First-principles data

formula & space group & system & theory & result \\
\hline
monoclinic TaWS3Se & No. 8 & antimony substitutional on tantalum, doped with 16.7% antimony & r2SCAN+D3(BJ) & lattice parameter a 12.57 Å; b-axis length 3.296 Å; cell length c 5.749 Å; average nearest-neighbor distance at the 6-coordinate dopant site 2.612 Å; relative change in mean atomic volume 1.786 % \\
orthorhombic Ti2WCo3Ge3 & No. 38 & - & DFT (PBEsol) & lattice parameter a 3.668 Å; b-axis length 10.46 Å; cell length c 6.182 Å; volumetric mass density 9.437 g/cm³; ⟨dNN⟩ 2.419 Å; minimum nearest-neighbour distance 2.328 Å \\
hexagonal NbN & No. 189 & - & r2SCAN meta-GGA & lattice parameter a 5.225 Å; cell length c 2.909 Å \\
In6AlAs4Sb3 & Cm & Mg substituting for In (site 3 of 6), 1 in 18 & r2SCAN meta-GGA & lattice parameter a 7.620 Å; b-axis length 4.398 Å; cell length c 25.47 Å; average nearest-neighbor distance at the 4-coordinate dopant site 2.629 Å; relative change in mean atomic volume -0.621 % \\